Simulation summary

With DFT (r2SCAN), we obtain for NaP<sub>4</sub>N<sub>7</sub> [C2/c] a CBM effective mass of 1.00 mₑ.
With DFT (r2SCAN), we obtain for NaCa3SbO6 [R-3c] a CBM effective mass of 0.45 mₑ.